Simulation summary

TiIrBi in F$\bar{4}$3m
functional: PBEsol
bulk modulus: 152 GPa

CuIn$_{2}$BiSe$_{2}$ in I$\bar{4}$m2
functional: PBEsol
bulk modulus: 50 GPa

Cs$_{2}$ScCl$_{5}$ in P4/mmm
functional: PBEsol
bulk modulus: 12 GPa

K$_{2}$SrGeCl$_{6}$ in R3
functional: PBEsol
bulk modulus: 25 GPa

NbTiN in P31m
functional: PBEsol
bulk modulus: 247 GPa

Hf$_{3}$ZrGe$_{4}$Sb$_{4}$ in I4mm
functional: PBEsol
bulk modulus: 111 GPa

Zr$_{4}$PtCu in Cmmm
functional: MACE-MPA-0 (machine-learned potential)
bulk modulus: 144 GPa

CaAg$_{2}$Ga$_{3}$ in P6/mmm
functional: HSE06
bulk modulus: 66 GPa

MgGeSe$_{2}$ in P$\bar{3}$m1
functional: PET-OMAD-S (machine-learned potential)
bulk modulus: 59 GPa

NaAg$_{2}$Cl$_{3}$ in I4/mmm
functional: PET-OMat-S (machine-learned potential)
bulk modulus: 35 GPa

Hf$_{3}$NbC$_{4}$ in Pmmm
functional: PBEsol
bulk modulus: 273 GPa

CdSnAsSb in R3m
functional: BLYP
bulk modulus: 33 GPa

MgCdSe$_{2}$ in P$\bar{4}$m2
functional: PBEsol
bulk modulus: 50 GPa

YTiB4 in P6/mmm
functional: PBEsol
bulk modulus: 212 GPa

YZn$_{2}$Al in Amm2
functional: PET-OMat-S (machine-learned potential)
bulk modulus: 73 GPa

MoRu$_{4}$Al$_{3}$ in P4/mmm
functional: SevenNet-0 (machine-learned potential)
bulk modulus: 247 GPa

monoclinic PbAg4SiS6 in No. 8
functional: PBEsol
bulk modulus: 58 GPa

Mg$_{3}$Cu$_{2}$ in P$\bar{3}$m1
functional: PBEsol
bulk modulus: 59 GPa

AgAlSeTe in Cc
functional: PET-OMAD-S (machine-learned potential)
bulk modulus: 52 GPa

CaSiO2S in P4mm
functional: MACE-MPA-0 (machine-learned potential)
bulk modulus: 129 GPa

HfSnO$_{4}$ in Cmmm
functional: r²SCAN
bulk modulus: 221 GPa

TaSb$_{2}$N$_{3}$ in P4/mmm
functional: MACE-MPA-0 (machine-learned potential)
bulk modulus: 105 GPa

Sc$_{2}$PdAl$_{3}$ in R$\bar{3}$m
functional: MACE-MPA-0 (machine-learned potential)
bulk modulus: 103 GPa

CoAuAg$_{2}$ in R3m
functional: EAM (force field)
bulk modulus: 131 GPa

rock-salt CsBr in Fm-3m
functional: PBEsol
bulk modulus: 13 GPa
experimental value: CsBr (cubic, Pm-3m): bulk modulus 15.6 GPa (single crystal, 298 K, from single-crystal elastic constants)

ZrSi$_{2}$CGe$_{2}$ in Imm2
functional: PBEsol
bulk modulus: 96 GPa

TaZrB4 in P6/mmm
functional: PET-OMAD-S (machine-learned potential)
bulk modulus: 230 GPa

In$_{2}$ZrCl$_{6}$ in P$\bar{3}$m1
functional: rVV10
bulk modulus: 22 GPa

La$_{2}$O$_{2}$Te in P$\bar{3}$m1
functional: PBEsol
bulk modulus: 89 GPa

Co$_{4}$Al$_{3}$Ge in Pmmm
functional: PBEsol
bulk modulus: 194 GPa

La$_{2}$Ru$_{2}$GeSi in P4mm
functional: HSE06
bulk modulus: 70 GPa

Sr2PBr in I41/amd
functional: optB88-vdW
bulk modulus: 35 GPa